Simulation summary

reaction HfHCpN* → HfHN* + (Cp)* on Hf/N-terminated HfN(100) by RPBE//rev-vdW-DF2 (remark: this method puts whole depositions too far uphill) → ΔEr (each adsorbed species calculated separately) 1.16 eV
Ag (silver) in Fm-3m, vacancy-mediated migration of Ti, substitutional on the Ag site, paired with V_Ag by r2SCAN → Bader charge on Ti in the most stable configuration 1.33 e, magnetic moment of the titanium atom in the minimum-energy configuration 1.41 μ_B, defect relaxation volume in the ground state -5.1 Å3, d_min(Ti-Ag) in the lowest-energy configuration 2.88 Å
SiO2(101) (α-cristobalite, 4.9 single silanols/nm²), band of the rock of CH3 bonded to C (mixed with the skeletal bend at CH bonded to two C and O; the 5th highest in wavenumber of 5 such; 2 modes per cell) at the reacting site after the step O-H* + Hf(OiPr)4 → O-Hf(OiPr)3* + iPrOH, cell area 1.6 nm² by PBEsol (remark: not checked against measurements; another conformer than in r2SCAN+rVV10; the product may have lower forms; less sure, as it couples to atoms that were held; rough, from few k-points) → in-plane infrared intensity Ix + Iy per cell 17 km/mol
otherwise H-terminated Ge(001)-(2×1), reaction SiHCl3(g) → SiHCl2* + Cl* (dissociative adsorption; SiHCl2 goes to the Ge atom and Cl to the Ga atom) at the two atoms of one dimer (bare Ge and bare Ga), 2.56 nm² surface cell by transition-state theory on RPBE//r²SCAN+rVV10 (remark: r2SCAN+rVV10 missed its lab check on barriers) → log10 of the reaction rate per free site in s⁻¹ from the gas at 1 Torr and 300 °C -6.6, log10 of the reaction rate per free site in s⁻¹ from the gas at 1 Torr and 400 °C -5.4, log10 of the reaction rate per free site in s⁻¹ from the gas at 1 Torr and 500 °C -4.5
AlAs (F-43m) with Sn on 6.25% of the Al sites (1.4×10²¹ cm⁻³), periodic array of neutral dopants, at the undoped r2SCAN lattice, no spin-orbit coupling by LAK on r²SCAN geometries (remark: not checked against measurements; its carriers are neither clearly free nor bound) → proportion of the CBM wavefunction residing on Sn 8.9 %, exchange splitting of the conduction band minimum (minority minus majority spin) 0.032 eV
ordered Hf0.5Zr0.5O2 in Pc, W_Hf–Al_Zr pair, polar orthorhombic phase, Hf and Zr in alternate (001) planes, charge -2, spin 3/2, about C1 symmetry, nucleus: O with 1 Al at 1.87 Å, 1 W at 2.09 Å and 1 Zr at 2.15 Å, 2.09 Å from the atom with the most spin by r²SCAN on HSE06 geometries → eQV_zz/h at the ¹⁷O nucleus 3.18 MHz, ∫(ρ↑ − ρ↓) dV over the atom's Voronoi cell 0.125 electrons
gas-phase reaction AuMe3(PF3) → AuMe3 + PF3 by a collision-limit estimate on PBE0-D3(BJ) (remark: not checked against measurements) → log10 of an upper bound on the high-pressure rate constant in s⁻¹ at 200 °C 6.1, log10 of an upper bound on the high-pressure rate constant in s⁻¹ at 300 °C 8.3, log10 of an upper bound on the high-pressure rate constant in s⁻¹ at 400 °C 9.9
IrO2 (iridium oxide) in P42/mnm, vacancy-mediated migration of Hf, substitutional on the Ir site, paired with V_Ir by RPBE on r²SCAN geometries (remark: not checked against measurements; a structure wasn't relaxed in its final electronic state; activation energies built on it missed their lab check) → migration barrier Em (∥ [001]) 4.13 eV, upper-bound activation energy for migration in three dimensions 4.14 eV, highest saddle-point energy for solute jumps, relative to the most stable solute–vacancy pair 2.66 eV
GaN (gallium nitride), Zn_Ga–Zn_Ga pair, charge -1, spin 1/2, about Cs symmetry, nucleus: Ga with 4 N at 1.93 to 1.95 Å, 1.93 Å from the atom with the most spin by PBEsol on HSE06 geometries (remark: the isotropic part lacks core polarization) → Fermi contact term for ⁶⁹Ga -51.7 MHz, b(⁶⁹Ga) (axial hf term, A∥ = a + 2b) -1.93 MHz
SiO2 on Si3N4, N atom (bonded to 3 Si at 1.66 to 1.80 Å; 2.6 Å from the defect's centre; 4.0 Å into the amorphous Si3N4 from the interface) at interstitial O (charge -2; 3.2 Å into the amorphous Si3N4 from the interface) in a stack by PBEsol ΔSCF on HSE06 geometries (remark: atoms' shifts narrowly missed their lab check; one small model of the interface; not converged with the cell's size) → N 1s core-level shift (CLS) referenced to the same atom in the defect-free cell -1.13 eV, N 1s chemical shift due to initial-state effects, relative to the same atom in the defect-free system -1.10 eV, N 1s chemical shift due to final-state effects, relative to the same atom in the defect-free system -0.03 eV
HfO2 in Pca21, N on O's site next to N on O's site, charge +3, spin 1/2, on the O site with 3 Hf at a mean 2.10 Å and the O site with 4 Hf at a mean 2.18 Å, about C1 symmetry, nucleus: N with 1 N at 1.17 Å and 2 Hf at 2.21 to 2.24 Å, part of the defect, 1.17 Å from the atom with the most spin by HSE06 (remark: the electron may be partly the host's own) → isotropic hyperfine parameter A_iso of ¹⁴N 0.03 MHz, ¹⁴N anisotropic hyperfine constant b (A∥ = a + 2b) 19.0 MHz, e²Qq/h (¹⁴N) 4.67 MHz, η_EFG 0.02, ∫(ρ↑ − ρ↓) dV over the atom's Voronoi cell 0.314 electrons, PAW-sphere s spin population of the atom 0.003 electrons
RuSi in Pm-3m, free-standing 0.87 nm diameter [111] nanowire, 24 atoms per repeat, as Ru12Si12 by RPBE on rescaled r²SCAN geometries → density of states at the Fermi level 0.740 states/(eV atom)
aqueous cleavage of the Si-O bond of Si(OH)3-OB(OH)3⁻ (a cluster model of borosilicate glass) by HF with HCl, 3 extra explicit H2O, [preassociated etchant] = 1 M, associative mechanism by ωB97M-V/SMD//B3LYP-D4 (remark: this method missed its lab check) → free energy of activation ΔG_act (25 °C, max. rise from reactants or any prior minimum) 40.1 kJ/mol, log₁₀(k_TST/s⁻¹) per bond (25 °C, [preassociated etchant] = 1 M) 5.8
a-GaZnO (Ga:Zn = 5:1), O atom (bonded to 4 Ga; 3.60 Å from the defect) at two interstitial H from a split H2 (charge 0; as one H on metal and a hydroxyl; the metals nearest to either H are Ga at 1.6 Å, Ga at 2.4 Å, Ga at 2.5 Å, Zn at 2.8 Å and Ga at 3.0 Å) by r2SCAN (remark: not checked against measurements; a learned potential made the glass; with the core hole its sign may differ) → ΔEB(O 1s, initial state) with respect to the pristine-film O average -0.37 eV, initial-state O 1s core-level binding energy shift relative to the same atom in the defect-free structure -0.41 eV
amorphous InGaZnO4 surface with 6.9 OH groups per nm², band of the O-H stretch of hydrogen-bonded OH bonded to Ga and In (the lower in wavenumber of 2 such; one mode per cell) at the reacting site before the step O-SiH2(NEt2)* + H2O → O-SiH2(OH)* + HNEt2 (earlier: SiH2(NEt2)2 binds at O-H and loses NEt2 as HNEt2), cell area 1.2 nm² by r²SCAN+rVV10 (remark: such values missed their lab check in r2SCAN+rVV10; one small patch, and a learned potential made the glass) → harmonic frequency ω 3249 cm⁻¹, vibrational wavenumber in the harmonic approximation with hydrogen exchanged for deuterium 2371 cm⁻¹
Al2O3/GaN(0001), N atom (bonded to 3 Ga at 1.85 Å; 2.1 Å from the defect's centre; 3.5 Å into the GaN from the interface at the N face (000-1) of GaN) at a Ga vacancy (charge -2; spin moment 1 μB; 4.2 Å into the GaN from the interface at the N face (000-1) of GaN) in a stack by HSE06 ΔSCF (remark: atoms' shifts narrowly missed their lab check; one small model of the interface; the glass has partly ordered; the mean of any spin-split line) → N 1s core-level shift (CLS) referenced to the same atom in the defect-free cell -2.20 eV